Q: What does r2SCAN+rVV10 give for PtIr$_{2}$N$_{10}$H$_{30}$Cl$_{10}$ (C2/m)?
A: The electric field gradient V$_{zz}$ at Ir is 11.2 ×10²¹ V/m², the EFG asymmetry (Ir) is 0.04, the modulus of the iridium nuclear quadrupole coupling e²Qq/h is 221 MHz and the max. NQR freq. (Ir) is 111 MHz.

Task: estimate the DFT-r2SCAN result for Pt2FeAl (P4/mmm).
Answer: electric field gradient V$_{zz}$ at Pt 8.41 ×10²¹ V/m² and EFG asymmetry (Pt) 0.00

Task: estimate the r2SCAN+rVV10 result for ordered Hg$_{0.5}$Cd$_{0.5}$Te (Pnma).
Answer: electric field gradient V$_{zz}$ at Hg 47.0 ×10²¹ V/m², EFG asymmetry (Hg) 0.01, modulus of the mercury nuclear quadrupole coupling e²Qq/h 439 MHz and max. NQR freq. (Hg) 220 MHz

Task: estimate the DFT-r2SCAN result for RhIrZn4Si2 (P-6m2).
Answer: electric field gradient V$_{zz}$ at Ir -0.93 ×10²¹ V/m², EFG asymmetry (Ir) 0.00, modulus of the iridium nuclear quadrupole coupling e²Qq/h 18.4 MHz and max. NQR freq. (Ir) 9.18 MHz

Task: estimate the DFT-r2SCAN result for AuCa$_{2}$N (R$\bar{3}$m).
Answer: electric field gradient V$_{zz}$ at Au 16.1 ×10²¹ V/m² and EFG asymmetry (Au) 0.00

Task: estimate the DFT-r2SCAN result for IrHg$_{2}$Li$_{2}$O$_{6}$ (C2/m).
Answer: electric field gradient V$_{zz}$ at Hg -66.1 ×10²¹ V/m² and EFG asymmetry (Hg) 0.09

Task: estimate the DFT-r2SCAN result for FeMg$_{14}$Sb (P$\bar{6}$m2).
Answer: electric field gradient V$_{zz}$ at Fe 1.62 ×10²¹ V/m², EFG asymmetry (Fe) 0.17, electric field gradient V$_{zz}$ at Sb 4.18 ×10²¹ V/m², EFG asymmetry (Sb) 0.17, modulus of the antimony nuclear quadrupole coupling e²Qq/h 54.9 MHz and max. NQR freq. (Sb) 16.4 MHz

Task: estimate the DFT-r2SCAN result for AuPdLa$_{4}$ (P4/mcc).
Answer: electric field gradient V$_{zz}$ at La 10.9 ×10²¹ V/m², EFG asymmetry (La) 0.93, modulus of the lanthanum nuclear quadrupole coupling e²Qq/h 54.2 MHz and max. NQR freq. (La) 10.5 MHz

Task: estimate the r2SCAN+rVV10 result for FrAuUSe3 (Cmcm).
Answer: electric field gradient V$_{zz}$ at Au -9.64 ×10²¹ V/m², EFG asymmetry (Au) 0.02, modulus of the gold nuclear quadrupole coupling e²Qq/h 128 MHz and max. NQR freq. (Au) 63.8 MHz

Q: What does DFT-r2SCAN give for MnPt$_{2}$Si (Cmcm)?
A: The electric field gradient V$_{zz}$ at Pt is 15.0 ×10²¹ V/m² and the EFG asymmetry (Pt) is 0.30.

Q: What does DFT-r2SCAN give for PtZrSi$_{2}$ (Cmcm)?
A: The electric field gradient V$_{zz}$ at Pt is -12.2 ×10²¹ V/m² and the EFG asymmetry (Pt) is 0.03.

Task: estimate the DFT-r2SCAN result for Au$_{4}$Ag$_{3}$Pt$_{2}$ (C2/m).
Answer: electric field gradient V$_{zz}$ at Pt 2.73 ×10²¹ V/m² and EFG asymmetry (Pt) 0.48

Q: What does DFT-r2SCAN give for BaSr2Re2O9 (R-3m)?
A: The electric field gradient V$_{zz}$ at Ba is -4.13 ×10²¹ V/m², the EFG asymmetry (Ba) is 0.21, the modulus of the barium nuclear quadrupole coupling e²Qq/h is 23.6 MHz, the max. NQR freq. (Ba) is 11.9 MHz, the electric field gradient V$_{zz}$ at Sr is -0.59 ×10²¹ V/m² and the EFG asymmetry (Sr) is 0.14.

Q: What does DFT-r2SCAN give for BaPt2Ga4 (Immm)?
A: The electric field gradient V$_{zz}$ at Pt is 11.5 ×10²¹ V/m² and the EFG asymmetry (Pt) is 0.73.

Q: What does DFT-r2SCAN give for IrNb$_{2}$Ta (P4$_{2}$/mmc)?
A: The electric field gradient V$_{zz}$ at Ir is -4.04 ×10²¹ V/m², the EFG asymmetry (Ir) is 0.52, the modulus of the iridium nuclear quadrupole coupling e²Qq/h is 79.7 MHz and the max. NQR freq. (Ir) is 41.6 MHz.

Task: estimate the DFT-r2SCAN result for the 121Sb Mössbauer spectrum of Sr5Ni2Sb (I4/mcm).
Answer: electric field gradient V$_{zz}$ at Sb 4.78 ×10²¹ V/m²